First-principles data

With DFT (r2SCAN), we obtain for the cobalt platinum boride CoPtB₂ (Amm2) (lattice parameters set to CoNiB₂ values) a mean distance to the closest neighbouring atom of 1.896 angstrom and an average distance from the Pt site to its 7 nearest neighbors of 2.146 angstrom.
With PET-OMat-S+D3(BJ) (machine-learned potential), we obtain for Ag₂GeTe₂S (Cmc2₁) (at 2 gigapascals) a minimum optical phonon frequency ω_min at the Γ point (imaginary modes negative) of 18.64 1/cm.
With hybrid DFT (HSE06), we obtain for the silver cadmium bismuth oxide Ag₃Cd₂BiO₆ (C2/m) (biaxial ε_∥ = -3%, (010) plane) a strain energy of 19.95 meV/atom and a mean in-plane stress (negative in compression) of -6.864 GPa.
Calculations on Ti₃Rh₂NiGaAl₂ (Amm2) with DFT (PBEsol) yield an elastic-constant Debye temperature T_D of 460.9 K.
Calculations on the magnesium boride Mg₂B (R3̄m) with r²SCAN+D3(BJ) yield a heat of formation of -0.08 eV/atom.
Calculations on PbCdSn2Sb4 (I-4) (-0.8% biaxial strain in the (001) plane) with DFT (PBEsol) (remark: without LO-TO splitting) yield a highest optical phonon frequency at Γ of 167 1/cm.
Calculations on the Ti-Fe-Al compound Ti₃FeAl₄ (P4/mmm) with DFT (r2SCAN) yield a minimum optical phonon frequency ω_min at the Γ point (imaginary modes negative) of 112.0 1/cm.
Experiment gives MgGeO3 (ilmenite, R-3) a density of 4.97 g/cm³. With DFT (r2SCAN), we obtain for post-perovskite MgGeO₃ a lattice parameter along the a axis of 2.809 angstrom, a b-axis lattice constant of 9.342 angstrom, a length of lattice vector c of 6.931 angstrom, a density of 5.292 g/cm³, a mean distance to the closest neighbouring atom of 1.929 angstrom and an average distance between Ge and its 6 nearest neighbours of 1.905 angstrom.
Calculations on Cu4SnGeS6 (Cm) (+3% biaxial strain in the (100) plane) with DFT (PBEsol) yield a lattice strain perpendicular to the (100) planes of -2.114 %.
Calculations on ZrAs₂O₆F₂ (P3̄m1) (at 8 gigapascals) with HSE06+D3 yield a calculated min. direct gap of 5.675 eV.
With r²SCAN-L, we obtain for the cadmium palladium arsenide CdPd₅As (P4/mmm) an atomic volume of 16.5 Å³/atom.
With rSCAN, we obtain for the Sc-La compound ScLa (P6̄m2) a near-Fermi-level density of states (DOS, window half-width ≈ 0.2 eV) of 1.879 states/eV per atom and a mean carrier speed at the Fermi energy of 2.466 10⁵ m/s.
With DFT (r2SCAN), we obtain for ordered AlP₀.₂₅Sb₀.₇₅ (I4̄2m) (lattice parameters set to Al₄AsSb₃ values) a minimum optical phonon frequency ω_min at the Γ point (imaginary modes negative) of 84.40 1/cm.
Calculations on ordered Al₁.₅Ga₀.₅S₃ (P1) with DFT (PBEsol) yield an atomic volume of 21.3 Å³/atom.
With optPBE-vdW, we obtain for ordered Zn₀.₅Cd₀.₅O₂ (P2₁/c) a directional harmonic mean hole mass ⟨1/m_h*⟩⁻¹ of 1.210 m₀, a frequency of the highest optical mode at Γ in the computed cell of 800.6 1/cm and an alloy formation enthalpy from the Pa3̄ parent compounds ZnO₂ and CdO₂ of 25.16 meV/atom.
Calculations on the calcium lanthanum silver arsenide CaLaAg₂As₂ (P3̄m1) with WC (remark: doubtful: it includes the strain energy of another functional's geometry) yield a heat of formation of -0.79 eV/atom.